DFT results

formula  symmetry  case  method  remark  result  experimental value
PbCdS2  P3m1  -  rev-vdW-DF2  -  theoretical bandgap energy 1.1 eV  -
SnSi4C  No. 44  ε_biax = -3.6% in the (001) plane, all other strains zero  DFT-LDA  -  theoretical bandgap energy 0.0 eV  -
CoHfF6  R-3  -  PBEsol+SOC  -  electronic DOS in a window of about ±0.2 eV centered on the Fermi energy 0.922 states/eV per atom; highest spin moment of any atom 2.697 μ_B; largest single-atom μ_orb (magnitude) 0.324 μ_B  -
MgY2  No. 139  (100) plane strained biaxially by +2.25%  GGA-PBEsol  -  atomic volume 29 A^3/atom  -
SiSn  No. 216  (111) plane strained biaxially by +1.5%  PET-OMat-S (machine-learned potential)  -  minimum optical phonon frequency ω_min at the Γ point (imaginary modes negative) 324.7 cm⁻¹  -
La2Cd6SiGe  No. 38  -  r²SCAN  -  crystallographic density Dx 7.387 g/cc; avg. NN distance rNN 2.807 angstrom; unit-cell parameter a 6.277 angstrom; lattice parameter b 6.279 angstrom; lattice constant c 12.01 angstrom; d_avg (Cd site to first-shell neighbours) 2.788 angstrom  -
Zr3Sc3Rh4In6  No. 38  -  r²SCAN  -  formation energy per atom -0.7 eV/atom  -
CaMg5GaSn  No. 15  -  PET-MAD-S 1.6 (machine-learned potential)  -  Voigt–Reuss–Hill shear modulus 25.68 GPa; Hill-averaged Young's modulus 63.51 GPa; Hill-averaged Poisson ratio 0.236; speed of sound (longitudinal, polycrystalline) 4.989 km/s; S-wave velocity of the polycrystalline material 2.931 km/s; ΘD (elastic) 333.9 K  -
RuIrCo  No. 25  -  r2SCAN-L  -  electronic DOS in a window of about ±0.2 eV centered on the Fermi energy 1.260 states/eV per atom; spin polarization around the Fermi energy -8.15 %; highest spin moment of any atom 1.441 μ_B  -
MnPtNi2N  No. 123  spiral order, spins rotating in 120° steps  DFT-LDA  -  electronic DOS in a window of about ±0.4 eV centered on the Fermi energy 0.966 states/eV per atom; highest spin moment of any atom 2.612 μ_B; ΔE vs. the calculation with initially parallel spins -54.02 meV per Mn atom  -
V3WSi2C6  No. 156  P3m1 ordering, 8% unlike pairs  r²SCAN  doubtful: it includes the strain energy of another functional's geometry  total energy with respect to the P3m1 configuration with 0% unlike-atom pairs -2.270 meV/atom  -
NaBiPb2O6  P4mm  -  mBJ  -  theoretical Eg (direct) 2.049 eV  -
Zr2IrNi3Si4  P-4m2  -0.5% biaxial strain in the (001) plane  GGA-PBEsol  -  atomic volume 14 A^3/atom  -
Ta4Nb7  No. 2  -  r²SCAN  -  theoretical bandgap energy 0.0 eV  -
CdAlPTe  No. 160  -  SevenNet-l3i5 (machine-learned potential)  without LO-TO splitting  maximum zone-center phonon frequency (no LO-TO splitting) 354 cm⁻¹  -
Cs4K2SbP  No. 187  -  r2SCAN0  -  theoretical Eg (direct) 1.641 eV  -
trirutile NiTa2O6  -  -  r²SCAN  -  formation energy per atom -2.7 eV/atom  -
Li7Al3  C2/m  on the lattice of Ag7Al3  GGA-PBEsol  doubtful  electronic DOS in a window of about ±0.2 eV centered on the Fermi energy 0.379 states/eV per atom  -
Zn5In2S8  I-4m2  -  PET-OMat-S+D3(BJ) (machine-learned potential)  -  minimum optical phonon frequency ω_min at the Γ point (imaginary modes negative) 47.81 cm⁻¹  -
GeSn3S7Se  No. 160  -  MACE-MPA-0 (machine-learned potential)  -  atomic volume 23 A^3/atom  -
Cu3Se2  No. 155  under an applied pressure of 12 GPa  HSE  -  electronic DOS in a window of about ±0.2 eV centered on the Fermi energy 0.440 states/eV per atom  -
TaNb2W4Mo  No. 166  -  GGA-PBEsol  -  minimum optical phonon frequency ω_min at the Γ point (imaginary modes negative) 123.6 cm⁻¹  -
Sc3Ni2Ag3  No. 189  -  GGA-PBEsol  -  single-crystal elastic constant C33 124.5 GPa; single-crystal elastic constant C44 43.58 GPa; Hill-averaged Poisson ratio 0.329; speed of sound (longitudinal, polycrystalline) 4.727 km/s; S-wave velocity of the polycrystalline material 2.388 km/s; ΘD (elastic) 311.1 K  -
GeS  No. 38  using the SnS cell parameters  HSE  -  theoretical bandgap energy 0.3 eV  unstrained GeS (orthorhombic): band gap 1.6 eV (indirect)